Calculated properties

InTeS [P21/c], (001) surface by band alignment in G0W0 (on r2SCAN's bands) → ionization energy (G0W0) 5.90 eV, one-shot GW electron affinity at the most stable facet 4.62 eV
In1 Si1 Te3 [P-31m, #162], (0001) surface by band alignment in G0W0 (on r2SCAN's bands) → ionization energy (G0W0) 6.01 eV, electron affinity from one-shot GW 4.94 eV
zinc-blende CdS [F-43m, #216], (110) surface by band alignment in G0W0 (on r2SCAN's bands) → ionization energy (G0W0) 7.18 eV, one-shot GW electron affinity at the most stable facet 4.85 eV; vs experiment: CdS (P63mc): electron affinity = 4.5 eV; CdS (phase not stated): ionisation energy = 6.7 eV (single crystal, (110) face, 1x1 surface)
ordered Cd0.2Zn0.8S [R3m, #160], (11-20) surface by band alignment in G0W0 (on r2SCAN's bands) → ionization energy (G0W0) 7.03 eV, one-shot GW electron affinity at the most stable facet 4.00 eV
PbGeS2 [P21/m], (001) surface by band alignment in G0W0 (on r2SCAN's bands) (remark: about 1.3 eV more on a face of like energy) → ionization energy (G0W0) 4.72 eV, electron affinity from one-shot GW 3.05 eV
As1 N9 [P21/c, #14], (011) surface by band alignment in G0W0 (on r2SCAN's bands) → ionization energy (G0W0) 8.60 eV, one-shot GW electron affinity at the most stable facet 2.81 eV